Calculated properties

Formula; Space group; System; Theory; Remark; Surface energy [J/m2]
tetragonal Rh5Pt(110); P4/mmm; t_film = 7.6 Å; vdW-DF-cx; doubtful: it includes the strain energy of another functional's geometry; 2.98
monoclinic Ba2CN2Br2(010); C2/m; t_film = 11.5 Å; PBEsol; -; 0.34
BaMgAsF; P4/nmm; (100) surface, 6.5 Å film; N12-SX; doubtful: it includes the strain energy of another functional's geometry; 0.83
rhombohedral PtAg3(11-20); R-3m; t_film = 7.0 Å; EAM (force field); -; 1.38
hexagonal Ti6PtTe2(10-10); P-62m; t_film = 18.7 Å; r²SCAN+SOC; doubtful: it includes the strain energy of another functional's geometry; 1.33
Sr4S3; R-3m; (10-11) surface, 7.3 Å film; rev-vdW-DF2; doubtful: it includes the strain energy of another functional's geometry; 0.92
FeN4; P-1; (110) surface, 5.3 Å film; PBEsol; -; 1.96
hexagonal YCu3Ga2(10-10); P63/mmc; t_film = 7.1 Å; PBEsol; -; 1.66
tetragonal La3RhSe2(100); I4/mmm; t_film = 8.5 Å; PET-MAD-S 1.6 (machine-learned potential); -; 0.99
tetragonal Mg3Zn2In(110); P4/mmm; t_film = 4.6 Å; PBEsol; -; 0.75
AgCuAu2Sn2; Immm; (100) surface, 7.9 Å film; PET-OMat-S (machine-learned potential); -; 0.67
hexagonal LaC8(10-11); P6/mmm; t_film = 9.5 Å; r²SCAN+SOC; -; 1.56